DFT results

vacant N site near the junction of Si₃N₄ with the (111) surface of Si (a-Si₃N₄ side, 2.2 Å from interface 2, site with 3 Si nearest neighbors) was studied in TASK (remark: one site in one model; the same calculation in HSE06 missed its lab check), where its energy of the +1/-1 charge transition level above the valence-band maximum of silicon equals 0.05 eV.
Within rev-vdW-DF2//PBE0-D3(BJ), the gas-phase reaction Ir(MeCp)(cod) → IrH(cod) + cyclo[C(CH2)CHCHCHCH] (cod: 1,5-cyclooctadiene) (remark: not checked against measurements) is found to have a ΔrH(298 K) of 326.5 kJ mol⁻¹.
Within TASK on r²SCAN geometries, InGaZnO₄ (R3m) with [Hf_In] = 7.7×10²⁰ cm⁻³ (6.25% of all In sites) (crystal with Ga and Zn in separate layers, periodic array of neutral dopants, at the undoped r2SCAN lattice, site symmetry 3m, no spin-orbit coupling) (remark: the same calculation in HSE06 missed its lab check; another form is close in energy, and other methods may prefer it) is found to have a Fermi energy EF above the valence-band maximum (VBM) of 3.570 eV, a blue shift of the absorption edge of 0.902 eV, an optical effective mass of the conduction electrons of 0.407 m0 and an unscreened free-carrier plasma energy of 1.61 eV.
one Ir atom on a free-standing 1H-WS₂ sheet with an O impurity on one S site of the upper surface (adsorption site on approach from below) was studied in r²SCAN+rVV10, where its q_Bader(Ir) equals 0.15 e, its Hirshfeld moment on Ir equals 0.61 Bohr magnetons, its total magnetic moment equals 1 Bohr magnetons, its r_min(Ir–S) equals 2.23 Å and its r_min(Ir–W) equals 2.67 Å.
Within PBE0-D3(BJ)//ωB97X-D3(BJ), the reactant complex of the gas-phase oxidative addition IrCl3 + NH3 → IrH(NH2)Cl3 (triplet) (remark: not checked against measurements; strong spin-orbit coupling is left out) is found to have a relative enthalpy ΔH at 298 K (isolated reactants taken as zero) of -166.9 kJ mol⁻¹.
one aluminum atom on a free-standing, defect-free graphene sheet was studied in RPBE on r²SCAN+rVV10 geometries (remark: the same calculation in r2SCAN+rVV10 missed its lab check; may not be converged), where its E_bind at the most favourable binding site, free-atom reference, positive when bound equals 0.65 eV and its transition-state energy for penetration relative to the free atom equals 7.36 eV.
the intermediate in the aqueous cleavage of the Si-Br bond of Si(SiH3)3-Br (a cluster model of silicon after a halogen's etch) by HO2⁻ (keeping its O-O bond) (3 further explicit waters, etchant at 1 mol/L, associative path; at this point: adduct) was studied in ωB97M-V/SMD//B3LYP-D4, where its Si-Br WBO (bond to leaving group) equals 0.30, its IAO charge on the central Si atom equals 0.33 e, its IAO atomic charge on the departing Br atom equals -0.67 e and its Si-O WBO (newly formed bond) equals 0.45.
A Zn atom (bonded to 4 O; 2.97 Å from the defect) at an O vacancy holding one H (charge -1; as H on metal; the missing O was bonded to 1 In and 2 Ga; nearest metals Ga at 1.7 Å, Ga at 1.8 Å, In at 2.5 Å, Ga at 3.4 Å and Zn at 3.4 Å) in amorphous InGaZnO4 (cooled at 270 K/ps) was studied in LAK on r²SCAN geometries (remark: such values missed their lab check; a learned potential made the glass; metals trap two of the electrons, and in HSE06 such forms are almost never as stable as charge +1; includes a lasting rearrangement of the glass), where its electric quadrupole interaction constant C_Q(⁶⁷Zn) equals 25.4 MHz.
Within DFT-PBEsol, monoclinic P21/c HfO₂ doped with 6.25% Sn on the cation sites (in-plane lattice fixed to the polar phase's (001) plane at -2% biaxial strain, most stable orientation of this phase, one Hf₃₀Sn₂O₆₄ special quasirandom structure) (remark: not checked against measurements) is found to have a smallest pseudocubic lattice constant of 4.917 Å, an intermediate edge length of the pseudocubic cell of 5.129 Å and a longest pseudocubic lattice constant of 5.349 Å.
Sn-substitutional Zn in freestanding ML 1T-SnS₂ was studied in r²SCAN+rVV10 (remark: the same atoms are lower as another defect; one charge is never the lowest in HSE06 (negative U); an unsure charge correction; such values missed their lab check), where its E(2+/+) - E_VBM equals 0.31 eV, its E_CBM - E(2+/+) equals 1.65 eV and its defect level ε(+2/+1) with respect to the vacuum level equals -6.81 eV.
the asymmetric 21.8° grain boundary (1 -5 3)/(1 -17 5) (Σ21) in fcc Al was studied in DFT-r2SCAN, where its areal excess volume equals 0.28 Å and its nearest-neighbour Al–Al spacing (minimum) equals 2.61 Å.
diamond-structure Ge (Fd-3m) in which Te replaces 0.463% of the atoms (N_Te = 2.0×10²⁰ cm⁻³) (periodic dopants in the neutral charge state, undoped r2SCAN lattice vectors, spin-orbit effects omitted, bottom of the conduction band taken at L) was studied in TASK on r²SCAN geometries (remark: not checked against measurements; its carriers are neither clearly free nor bound), where its total spin moment per impurity equals 0.77 Bohr magnetons, its local magnetization on Te equals 0.02 Bohr magnetons and its local magnetic moment on the neighbors of Te equals 0.26 Bohr magnetons.